Computed values

Q: What does r2SCAN on r2SCAN+rVV10 geometries give for a Si atom (in C4H10O2Si; bonded to 2 O, and to 2 O of the surface) of the adsorbed product of the step O-H* + O-Si(OEt)3* → (O)2Si(OEt)2* + EtOH (earlier: Si(OEt)4 binds at O-H and loses OEt as EtOH) on a-SiO₂ functionalized with OH at 4.1 groups/nm² (surface coverage 0.69 nm⁻²) (remark: one small patch, and a learned potential made the glass; the surface is metastable, as it has a lower form; the product may have lower forms)?
A: The Si Bader charge (ground state) is 3.21 e, the q_Bader(Si) with the core hole (hole charge included) is 3.44 e and the Bader electrons gained by the adsorbate upon core-hole creation (overestimates the charge transfer) is 0.37.